Relaxed structures from a DFT study of amorphous Ti54Al36O10; melt-quenched

They can include metastable forms, forms that only their symmetry keeps from distorting, and reference structures, such as a clean host or a free molecule. Many lattices were held, and may come from another functional. Learned potentials proposed many of the starting structures, and made any amorphous part.

A cell of the glass (50 Al, 14 O and 76 Ti atoms), relaxed in PBEsol with its volume free:
140
Lattice="12.9337 0 0 0 12.9337 0 0 0 12.9337" pbc="T T T"
Al 5.37 1.426 0.127
Al 12.765 1.524 0.072
Al 8.394 4.706 0.068
Ti 7.229 7.303 0.079
Al 9.763 8.781 0.161
Ti 2.635 2.049 0.284
Ti 1.107 6.596 0.305
Al 11.578 7.025 0.293
O 5.318 7.916 0.416
Ti 1.155 12.034 0.566
Al 7.803 10.165 0.767
Al 11.92 10.281 0.768
Al 0.897 3.892 0.907
Al 3.559 10.417 1.069
Ti 5.849 11.923 1.344
Ti 7.632 2.237 1.431
Ti 4.026 6.704 1.469
Al 3.972 4.012 1.623
Al 8.681 12.595 1.556
Al 3.426 0.04 1.693
Ti 9.495 6.695 1.825
Al 1.287 9.375 1.814
Ti 11.364 12.803 1.783
Al 11.636 2.639 2.089
Al 6.494 4.87 2.096
Ti 5.823 8.895 2.077
Ti 12.057 5.342 2.341
Ti 1.098 1.182 2.549
Ti 9.904 9.982 2.577
Ti 5.016 1.886 2.746
Ti 9.478 4.199 2.746
Ti 11.964 8.106 2.716
Al 1.404 6.802 2.806
O 10.092 8.051 3.282
Ti 1.963 3.932 3.4
Ti 3.579 8.725 3.419
Al 7.407 10.727 3.374
Ti 12.437 11.079 3.409
Al 2.108 11.521 3.412
Ti 9.6 1.631 3.523
Al 7.161 0.388 3.602
O 8.836 5.974 3.593
Al 5.694 6.827 3.84
Al 7.298 2.992 3.947
Ti 4.757 11.935 3.912
Ti 8.258 8.016 3.991
Ti 9.692 12.008 4.117
Al 12.009 0.765 4.319
Al 3.235 6.159 4.312
Ti 10.68 6.236 4.421
Al 3.045 1.437 4.522
Ti 4.865 4.083 4.495
Al 0.929 8.916 4.513
Ti 12.003 3.587 4.575
Al 5.832 9.405 4.799
O 0.868 4.114 4.96
Ti 7.71 5.452 5.122
Al 11.047 9.586 5.139
Ti 0.497 6.029 5.207
Ti 5.508 1.448 5.456
Ti 3.316 10.277 5.568
Al 9.632 3.463 5.674
Ti 8.477 10.115 5.906
Ti 6.597 11.914 5.904
Ti 1.16 0.081 6.018
Ti 8.808 0.645 6.083
Ti 4.39 7.631 6.247
Al 11.409 11.957 6.19
O 5.151 3.286 6.309
Ti 1.431 3.012 6.401
Al 9.573 7.525 6.522
Al 6.979 7.608 6.538
Ti 7.18 3.011 6.593
Al 2.914 5.441 6.829
Ti 0.596 10.403 6.757
O 2.278 11.487 6.825
Ti 3.977 12.632 6.805
Ti 11.865 1.759 6.872
Ti 11.235 5.331 6.908
Al 12.148 7.989 6.905
Al 1.889 8.1 6.886
Ti 5.687 5.066 7.165
Ti 5.664 9.917 7.36
Al 6.532 0.726 7.947
Ti 4.304 2.493 7.94
Ti 8.567 5.253 7.961
Ti 3.113 10.19 8.23
Al 8.073 11.445 8.248
Al 9.557 2.561 8.259
Al 10.302 12.902 8.286
Al 0.468 6.296 8.396
Al 8.345 8.747 8.426
Ti 10.791 10.088 8.574
Al 12.836 12.3 8.569
Ti 1.217 1.844 8.695
Ti 12.242 3.778 8.793
Ti 3.628 7.223 8.818
O 6.744 5.096 8.856
Ti 10.624 7.027 9.027
Ti 2.225 4.387 9.142
Ti 7.057 3.188 9.241
Ti 0.524 9.196 9.187
Al 3.349 0.19 9.316
Ti 5.508 11.496 9.551
Ti 5.953 8.759 9.742
Ti 4.907 4.843 9.815
O 5.395 6.873 9.835
O 9.107 5.92 9.858
Ti 8.64 0.538 10.214
Ti 11.526 1.508 10.213
O 3.207 5.789 10.282
Al 5.692 1.154 10.415
Ti 9.86 4.088 10.428
Al 1.697 11.323 10.405
Ti 7.164 6.102 10.515
O 10.452 10.447 10.571
Al 3.419 2.537 10.671
Ti 1.82 7.193 10.755
Al 3.455 9.462 10.831
Ti 8.545 9.69 10.843
O 6.652 10.385 10.789
Al 12.279 5.894 10.922
Ti 11.481 8.751 11.026
Ti 0.669 3.41 11.142
Al 1.357 0.731 11.171
Ti 12.062 11.616 11.152
O 10.407 0.175 11.269
Ti 9.592 6.681 11.617
Al 7.687 2.477 11.722
Ti 4.653 7.087 11.661
Ti 7.085 12.154 11.913
Ti 3.937 12.318 11.93
Ti 2.98 4.785 12.046
Al 0.952 9.431 12.096
Ti 5.637 9.711 12.33
Ti 9.821 11.491 12.333
Ti 5.618 4.183 12.373
O 2.935 6.749 12.618
Ti 9.977 1.477 12.817
Ti 11.139 4.205 12.844

A cell of the glass (50 Al, 14 O and 76 Ti atoms), relaxed in PBEsol with its volume free:
140
Lattice="12.9137 0 0 0 12.9137 0 0 0 12.9137" pbc="T T T"
Ti 3.22 12.744 0.203
Al 0.566 12.905 0.176
Al 5.993 12.736 0.262
Ti 8.754 0.591 0.435
Ti 4.198 7.719 0.492
Ti 2.126 10.169 0.477
Ti 6.681 2.546 0.698
Al 11.102 8.17 0.837
Al 11.662 1.964 0.928
Al 10.08 10.807 0.946
O 9.829 4.515 1.08
Ti 9.007 6.418 1.102
Ti 2.49 5.644 1.252
Al 0.336 4.034 1.353
O 3.507 9.209 1.495
Al 3.948 3.377 1.626
Ti 4.727 10.731 1.58
O 8.395 2.18 1.663
Ti 7.573 11.143 1.669
Ti 1.753 1.815 1.833
Al 6.892 8.578 1.845
Ti 5.898 5.653 2.013
Ti 11.561 12.543 2.089
Ti 4.607 0.842 2.249
Al 12.768 6.609 2.179
Al 12.894 9.584 2.155
Ti 8.329 4.049 2.63
Ti 2.316 8.111 2.564
Ti 1.231 12.046 2.612
Ti 11.054 4.305 2.691
Ti 9.84 1.649 2.921
Ti 7.3 0.967 2.958
Ti 9.761 9.202 3.182
O 2.338 6.198 3.267
Ti 12.578 1.892 3.483
Al 5.678 2.986 3.477
Al 10.439 6.68 3.461
Al 9.296 11.853 3.52
Al 7.958 6.938 3.637
Ti 3.902 5.114 3.798
Al 5.952 11.764 3.759
O 12.563 12.782 3.847
Ti 1.041 4.768 3.919
Al 5.255 7.438 4.097
Al 3.359 12.359 4.091
Ti 2.723 2.275 4.183
Al 4.305 9.833 4.33
Ti 11.971 10.874 4.293
Ti 7.356 9.679 4.506
Ti 1.556 10.01 4.64
Al 6.482 5.013 4.728
Ti 12.487 8.126 4.923
O 10.851 9.38 4.988
Al 10.48 3.05 5.062
Ti 2.43 7.158 5.115
Ti 10.999 0.293 5.209
Ti 0.982 0 5.315
Ti 5.521 0.86 5.302
Ti 7.799 2.55 5.272
Al 11.682 5.52 5.411
Al 8.079 12.832 5.668
Ti 9.654 7.953 5.805
Ti 0.284 3.045 5.915
Al 2.743 4.273 5.99
Al 7.048 7.317 6.092
Ti 9.788 10.756 6.064
Ti 8.732 4.931 6.183
Ti 5.03 3.132 6.3
Al 3.15 1.025 6.407
Ti 5.895 10.981 6.477
Al 3.186 11.31 6.478
Ti 4.718 6.078 6.56
Al 3.99 8.753 6.61
Al 12.603 10.978 6.927
O 6.33 12.86 6.891
Ti 0.983 5.952 7
Ti 9.703 1.536 7.332
O 1.323 3.973 7.349
Al 1.282 8.744 7.255
Al 7.837 9.453 7.426
Al 12.606 0.97 7.476
Al 11.039 4.17 7.576
O 9.931 7.688 7.731
Ti 7.055 1.593 7.824
Ti 11.654 6.899 7.822
Al 6.572 4.478 8.02
Ti 4.787 12.837 8.198
Ti 2.2 2.365 8.288
Ti 8.461 6.607 8.323
Al 5.757 8.027 8.376
Al 8.488 11.959 8.419
Ti 1.673 12.258 8.436
Al 3.763 4.704 8.467
Ti 3.093 7.292 8.702
Ti 10.155 9.363 8.706
Ti 3.535 10.212 8.881
Ti 11.133 12.206 8.905
Al 8.855 3.653 9.001
Al 4.87 2.446 9.125
Ti 0.502 4.204 9.196
Ti 11.236 2.175 9.411
O 11.837 8.286 9.363
Al 6.267 10.67 9.494
Ti 12.793 10.037 9.631
Ti 0.449 7.016 9.946
Ti 8.828 1.136 10.207
Al 11.02 5.06 10.157
Ti 5.575 6.037 10.183
Ti 7.734 8.453 10.217
Ti 3.215 0.689 10.303
Ti 0.699 1.25 10.296
Ti 6.213 0.4 10.517
Ti 2.891 3.711 10.66
O 9.581 9.185 10.666
O 11.359 11.267 10.699
Ti 4.832 8.636 10.798
Ti 6.764 3.346 10.85
Al 2.149 9.01 10.857
Al 8.588 5.94 11.021
Ti 9.173 11.104 10.985
Al 1.589 11.619 11.043
Ti 10.858 7.676 11.053
Al 3 6.527 11.314
Ti 4.257 11.235 11.309
Ti 11.341 0.315 11.568
Al 12.144 3.152 11.616
O 9.47 12.887 11.686
O 7.993 2.044 11.899
Al 0.885 5.162 11.891
Al 4.588 2.055 12.153
Ti 9.409 3.488 12.257
Ti 6.577 10.2 12.311
Ti 12.24 10.493 12.363
Al 4.686 4.802 12.49
Al 6.673 7.382 12.461
Ti 1.895 2.527 12.57
Ti 8.903 8.921 12.618
Al 7.176 4.926 12.85
Ti 11.337 5.539 12.909
Ti 0.76 7.808 12.855

A cell of the glass (50 Al, 14 O and 76 Ti atoms), relaxed in PBEsol with its volume free:
140
Lattice="12.9655 0 0 0 12.9655 0 0 0 12.9655" pbc="T T T"
Ti 3.54 7.635 0.096
O 11.781 0.268 0.246
Ti 7.04 4.226 0.192
Ti 6.455 7.061 0.179
Ti 10.651 3.86 0.308
Ti 2.27 5.129 0.293
O 5.249 8.673 0.546
Ti 4.109 10.317 0.832
O 12.757 8.722 0.91
Ti 3.963 0.822 0.971
Ti 10.804 8.53 1.106
Al 8.611 2.183 1.264
Al 4.713 5.438 1.263
Ti 1.521 9.494 1.268
Ti 11.981 11.567 1.264
Al 0.116 3.83 1.359
Ti 0.227 6.92 1.712
Ti 9.021 10.825 1.798
Ti 7.009 12.825 1.794
Ti 11.917 1.348 1.915
Al 10.814 5.998 1.939
Al 5.897 2.409 2.143
O 10.84 10.228 2.111
Ti 2.143 12.074 2.053
Al 8.784 4.62 2.241
Al 3.4 3.394 2.322
Ti 8.267 7.337 2.331
Ti 5.14 7.914 2.435
O 0.518 10.897 2.445
Al 1.474 1.743 2.574
Al 9.544 0.299 2.742
Al 2.445 7.349 2.793
Al 4.765 11.912 2.857
Ti 6.486 5.15 3.183
Ti 6.747 10.12 3.243
Al 3.42 9.757 3.338
Al 10.323 2.896 3.413
Ti 1.305 4.866 3.648
Al 11.397 7.725 3.742
Ti 0.236 12.556 3.736
Ti 3.647 1.041 3.84
Ti 7.813 2.638 4.041
Al 3.968 5.539 3.992
Ti 0.716 9.616 3.966
Ti 11.059 10.387 4.014
Al 12.698 2.504 4.453
Ti 11.619 5.141 4.476
Al 6.704 7.493 4.602
Al 8.883 8.946 4.553
Ti 8.715 11.683 4.739
Ti 5.372 2.871 4.93
Ti 8.56 5.345 4.869
Ti 10.907 0.48 4.966
Ti 2.664 3.124 5.122
O 6.839 11.06 5.081
Ti 6.096 12.957 5.107
Al 2.649 11.486 5.214
Ti 0.543 6.964 5.353
Ti 3.102 8.031 5.377
Ti 5.181 10.003 5.562
O 10.622 11.517 5.591
O 4.214 6.432 5.749
Al 1.453 0.799 5.789
Ti 5.817 5.268 5.964
O 10.283 5.297 5.965
Al 8.538 1.074 6.134
Ti 10.21 7.31 6.082
Ti 10.326 3.275 6.215
Ti 12.576 11.611 6.156
Ti 0.458 4.274 6.256
Al 3.942 1.09 6.55
Al 1.252 9.64 6.567
Ti 2.934 5.258 6.708
Al 7.423 3.386 6.884
O 6.356 9.343 7.007
Ti 9.998 10.14 6.96
Ti 7.398 11.156 7.128
Ti 12.224 1.367 7.184
Ti 5.001 7.606 7.211
Ti 7.751 7.92 7.205
Al 12.17 8.499 7.4
Ti 11.612 5.637 7.585
Al 4.853 11.951 7.707
Al 3.389 9.718 7.822
Al 1.937 2.557 7.86
Ti 4.771 3.345 7.891
Ti 1.707 7.428 7.948
Al 6.71 0.959 8.025
Al 8.883 5.423 8.053
Al 9.715 12.653 8.1
Ti 2.123 12.399 8.152
Ti 6.219 5.551 8.62
Ti 9.28 2.685 8.719
O 6.364 7.537 8.703
Ti 9.941 7.825 8.678
Al 12.492 12.148 8.783
Al 1.043 5.047 8.931
Al 12.043 3.26 8.992
Ti 5.997 9.555 8.977
Al 3.591 5.875 9.123
Ti 1.024 9.803 9.343
O 4.543 2.573 9.685
Al 11.246 10.035 9.682
Al 12.452 7.315 9.768
Ti 8.494 10.217 9.902
Al 11.006 1.032 10.025
Ti 6.345 11.98 9.995
Ti 1.022 1.233 10.059
Al 3.797 8.256 10.114
Ti 3.844 11.096 10.133
O 2.614 12.771 10.141
Ti 6.423 2.77 10.253
Ti 7.561 7.601 10.313
Al 8.372 0.575 10.373
Ti 2.996 3.639 10.427
Ti 10.572 5.083 10.427
Ti 4.064 1.011 10.686
Al 7.786 5.016 10.708
Ti 1.727 6.719 11.106
Al 10.239 8.031 11.298
Al 0.43 4.149 11.381
Ti 9.108 2.818 11.503
Ti 4.793 5.701 11.5
Ti 12.397 12.099 11.562
Ti 5.822 9.498 11.67
Al 2.325 9.627 11.752
O 0.806 0.678 11.939
Ti 12.706 9.094 11.965
Ti 12.176 1.937 12.207
Al 10.26 10.581 12.161
Ti 2.221 12.28 12.163
Al 5.15 12.147 12.325
Al 12.029 6.235 12.37
Al 7.7 11.527 12.364
Ti 6.702 1.366 12.476
Al 4.506 3.177 12.678
Ti 1.918 2.142 12.784
Ti 9.148 6.113 12.804
Ti 9.828 0.249 12.877
Al 8.317 8.879 12.885
